In vacancy near the interface of In0.5Ga0.5As strained in-plane to the InP(001) lattice, depth 8.1 Å in In0.5Ga0.5As from interface 1, 4 As nearest neighbours | HSE06 hybrid DFT (remark: one site in one model) | net spin polarization N↑ − N↓ in charge state -3: 0.00 Bohr magnetons | shortest As-As distance across the vacancy in charge state -3: 3.49 Å
vacancy on the Si site near the interface of SiO2 and relaxed Si0.25Ge0.75 (001), in the Si0.25Ge0.75, 2.4 Å away from interface 1, site bonded to 2 germanium and 2 silicon atoms | HSE06 hybrid DFT (remark: one site in one model) | net spin polarization N↑ − N↓ in charge state -1: 1 Bohr magnetons | shortest Si-Si distance across the vacancy in charge state -1: 2.35 Å | Hirshfeld spin population of the most spin-polarized atom, Ge, charge state -1: 0.44 Bohr magnetons
oxygen vacancy near the a-ZrO2/a-SiO2 interface, z = 3.0 Å into a-ZrO2 (z = 0 at interface 2), bonding neighbors: 4 Zr | HSE06 hybrid DFT (remark: one site in one model) | net spin polarization N↑ − N↓ in charge state +1: 1 Bohr magnetons | shortest Zr-Zr distance across the vacancy in charge state +1: 3.31 Å | Hirshfeld spin population of the most spin-polarized atom, Zr, charge state +1: 0.41 Bohr magnetons
O-site C with added H close to the a-HfO2/a-InGaZn4O7 interface, at a depth of 6.2 Å in amorphous InGaZn4O7 from interface 1 | HSE06 hybrid DFT (remark: one site in one model) | net spin polarization N↑ − N↓ in charge state +7: 0.00 Bohr magnetons